hybrid DFT (HSE06) gives Hf2SnO6 (Immm) a computed smallest direct gap of 3.534 eV.